Compound	Space group	Theory	Formation energy per atom [eV atom⁻¹]
Sc2GaIn3N6	Cm	DFT-PBEsol	-0.60